crystal & system & theory & C 1s CLS relative to C coordinated to 4 H in an isolated CH₄ molecule [eV] \\
\hline
gaseous butanol (BuOH) & C atom (bonded to 2 H and 2 C; C-C 1.52 Å), isolated molecule & all-electron r²SCAN ΔSCF on r²SCAN+rVV10 geometries & -0.46 \\